Calculated properties

When tetrakis(dimethylamido)hafnium adsorbed on a full inhibitor layer of aniline (bound by aniline → C6H6N* + ½ H2; 3.3 per nm²), less one molecule per cell, on clean Ru(10-10) (A = 0.92 nm² per cell) is calculated with rev-vdW-DF2//r²SCAN+rVV10 (remark: not checked against measurements; crowded by its periodic images; its electronic state is in doubt; r2SCAN+rVV10's magnetism here may be an artefact), the molecular adsorption energy (negative if bound) is -1.10 eV.

When bis(ethylcyclopentadienyl)ruthenium adsorbed on a full inhibitor layer of 1,2-ethanedithiol (bound by ethanedithiol → C2H5S2* + ½ H2; 3.4 per nm²) on clean (100) surface of TiN (A = 1.78 nm², P = 10 Pa) is calculated with transition-state theory on r²SCAN+rVV10 (remark: not checked against measurements; the reference layer relaxed to a lower form; with estimated vibrations), the log10 of the equilibrium site occupancy (fraction of sites) by the intact molecule at 250 °C, neglecting reactions is -6.8.

We ran r²SCAN+rVV10 on the reaction O-H* + GeCl4 → O-GeCl3* + HCl on amorphous HfO2 with 6.7 OH per nm² (1.19 nm² cell) (remark: this method missed its lab check on barriers; a higher saddle may lie on the way; one patch of a glass that a learned potential made; the saddle may be that of another motion) and found that its barrier height measured from the adsorbed state is 0.53 eV and its apparent activation energy relative to the separated reactants is -0.84 eV.

We ran r²SCAN+rVV10 on the reaction SiH2I2 → SiH2I* + I* at a full inhibitor layer of butanethiol (bound by BuSH → C4H9S* + ½ H2; 6.1 per nm²) on clean W(110) (A = 1.48 nm² per cell) (remark: not checked against measurements; other bonds change too; the inhibitors move aside, over an unknown barrier) and found that its reaction energy from the separated reactants to the adsorbed products is -0.45 eV.

We ran optB88-vdW//r²SCAN+rVV10 on the reaction HfCp(NMe2)3 → C11H22HfN3* + H* (by C-H scission; HfCp(NMe2)3 = (cyclopentadienyl)tris(dimethylamido)hafnium) on clean Cu(100) (A = 1.01 nm² per cell) (remark: r2SCAN+rVV10 missed its lab check on barriers; crowded by its periodic images; the adsorbed molecule has a nearly broken bond) and found that its barrier height measured from the adsorbed state is 1.27 eV.

When the reaction Ru(tmm)(CO)3 → Ru(tmm)(CO)2* + CO (Ru(tmm)(CO)3 = tricarbonyl(trimethylenemethane)ruthenium) at a full inhibitor layer of (dimethylamino)dimethyl(octyl)silane (bound by SiMe2(nOct)(NMe2) + H* → SiC10H23* + C2H7N; 2.8 per nm²), less one molecule per cell, on a-SiO2 (4.1 OH/nm²) (A = 1.45 nm² per cell) is calculated with r²SCAN+rVV10 (remark: an unconfirmed saddle; one patch of a glass that a learned potential made; the reference layer relaxed to a lower form; the slab has a lower form), the net Bader charge of the reacting O atom at the TS is -1.49 e, the net Bader charge of the reacting Ru atom at the TS is 0.89 e and the net Bader charge of the reacting C atom at the TS is 1.16 e.